First-principles data

compound, space group, case, functional, remark, result, experiment
HfTaTi₂Se₈, "Cm, no. 8", -, BEEF-vdW, -, N(E) within ~0.4 eV of E_F 0.416 states/eV per atom, -
MgSnIn4Se8, R3m, "neutral In vacancy (4-fold site), 28-atom cell, from the pure elements", DFT-PBEsol, -, E_form 0.31 eV, -
Pd₅Au₂Ag, "Pbam, no. 55", "neutral gold vacancy (V_Au), 32-atom simulation cell", HSEsol, -, N(E) within ~0.4 eV of E_F 0.607 states/eV per atom, -
RbInP, C2/m, "(010) surface, 6.2 Å film", DFT-HSE06, -, calculated direct band gap 0.911 eV, -
Ni₂AgSn₄, "R3̄m, no. 166", "platinum at the nickel position (Pt_Ni), site fraction 1/8", DFT-HSE06, -, N(E) within ~0.4 eV of E_F 0.289 states/eV per atom, -
Li₂ReO₃, "R3̄c, no. 167", "vanadium at the rhenium position, site fraction 1/8", r2SCAN+rVV10, -, ΔE_sub -4.16 eV, -
CaZnGe, P-6m2, -, vdW-DF3-opt2, doubtful: it includes the strain energy of another functional's geometry, formation energy per atom -0.56 eV per atom, -
Mg₂Sc₃Cu, "P4/mmm, no. 123", "lithium at the magnesium position (Li_Mg), site fraction 1/8", DFT-PBEsol, -, ΔE_sub 0.52 eV, -
ScAl₂(112̄0) slab, "P6/mmm, no. 191", thickness t = 13.4 Å, DFT-HSE06, -, calculated bandgap energy 0.00 eV, "bulk ScAl2 (C15 (Cu2Mg type), Fd-3m): band gap = 0 eV (a metal, no gap)"
Ca₂Ag, "P6̄2m, no. 189", -, DFT-r2SCAN, -, N(E) within ~0.4 eV of E_F 0.670 states/eV per atom, -
Y₃Au₂Al₃, "P6̄2m, no. 189", "platinum at the gold position (Pt_Au), dopant: Pt, 16.7%", MN12-SX, -, N(E) within ~0.4 eV of E_F 0.512 states/eV per atom, -
magnesium telluride, "R3m, no. 160", "chlorine at the tellurium position (Cl_Te) (site 3 of 3), site fraction 1/12", DFT-PBEsol, "doubtful: the moment doesn't fit the electron count, so bands are partly filled on this k-mesh", net spin magnetization integrated over the cell 0.556 μ_B; largest atomic spin magnetic moment 0.040 μ_B, -
Sc₆GeSe₂S₃, "C2/m, no. 12", "hafnium at the scandium position (Hf_Sc) (site 2 of 2), site fraction 1/18", SevenNet-l3i5 (machine-learned potential), -, ΔE_sub 1.04 eV, -
Nb₄W₃C₃N₄, "P3m1, no. 156", -, DFT-PBEsol, -, N(E) within ~0.4 eV of E_F 0.194 states/eV per atom, -
Ti₅P₃, "P6₃/mcm, no. 193", "neutral phosphorus vacancy (V_P), 32-atom simulation cell", DFT-r2SCAN, -, N(E) within ~0.4 eV of E_F 0.794 states/eV per atom, -
YNiZn₃(001) slab, "P2₁/m, no. 11", thickness t = 13.0 Å, HISS, -, N(E) within ~0.2 eV of E_F 0.498 states/eV per atom, -
In6AlP4As3, Cm, "neutral Al-on-As antisite (site 1 of 3), 42-atom cell, from the pure elements", SevenNet-l3i5 (machine-learned potential), -, E_form 1.74 eV, -
LiAlPb₂O₆, "R3, no. 146", "neutral lead vacancy (V_Pb) (site 1 of 2), 40-atom simulation cell", DFT-PBEsol, -, net spin magnetization integrated over the cell 4 μ_B; largest atomic spin magnetic moment 0.543 μ_B, -
K₂YSbSe₄, "P2/m, no. 10", "phosphorus at the selenium position (P_Se) (next to 1 Sb and 2 Y), site fraction 1/16", DFT-r2SCAN, "doubtful: the cells may differ in a second way, such as a distortion that only some of them made, so their differences needn't come from the stated change", calculated largest energy gap near the Fermi level 1.728 eV, -
Cu2Al3, P-3m1, "Sc substituting for Al (6-fold site), 1 in 27", DFT-r2SCAN, doubtful, ΔE_sub 0.22 eV, -
Lu₂Zr₂O₇, "C2/m, no. 12", -, r2SCAN+D3(BJ)-ATM, -, hole effective mass m_h* harmonically averaged over directions 2.059 m0, -
Sr₂Pt₃AuSi₄, "P4̄m2, no. 115", "lithium at the gold position (Li_Au), site fraction 1/4", N12, -, N(E) within ~0.4 eV of E_F 0.425 states/eV per atom, -
RbAgO2, Cmcm, "(100) surface, 11.6 Å film", DFT-HSE06, -, calculated bandgap energy 2.27 eV, -
Al₇P₄Sb₂As, "P1, no. 1", -, DFT-r2SCAN, doubtful, CBM effective mass 0.32 m0, -
LaGa₂Al₂, "I4/mmm, no. 139", -, DFT-r2SCAN, -, cell length a 4.266 angstrom; length of lattice vector c 11.14 angstrom, "a = 4.276, c = 11.16 Å (BaAl4 type, approximate composition, end of homogeneity range)"
Mg₄MnCd₃S₄Te₄, "Cm, no. 8", -, DFT-HSE06, -, density 4.109 g/cm^3; nearest-neighbor distance averaged over all atoms 2.560 angstrom; cell length a 14.04 angstrom; lattice parameter b 8.700 angstrom; length of lattice vector c 10.24 angstrom; β (conventional cell) 133.2 °, -
Mg₂Sc₄Sn₃Si, "Amm2, no. 38", -, DFT-PBEsol, -, optical reflectivity at a wavelength of 589 nm 49.03 %; refractive index at 589 nm 2.856; imaginary refractive index (589 nm) 2.747; refractive index at 193 nm 0.945; imaginary refractive index (193 nm) 2.409, -
Mg₄Ag₃Ga, "P4/mmm, no. 123", "tin at the magnesium position (Sn_Mg) (8-fold site), site fraction 1/16", DFT-PBEsol, doubtful, ΔE_sub 0.53 eV, -
Y₈Ge₅Sn, "I4̄, no. 82", -, DFT-HSE06, -, K_0 69 GPa, -
Ni₃CuAl₂, "P4/mmm, no. 123", -, v2-sregTM, -, calculated bandgap energy 0.00 eV, -
Ta₂S₃, "P6₃22, no. 182", -, r2SCAN+SOC, -, N(E) within ~0.4 eV of E_F 0.438 states/eV per atom, -
NbW₂Mo₈, "C2/m, no. 12", -, DFT-PBEsol, -, K_0 280 GPa, -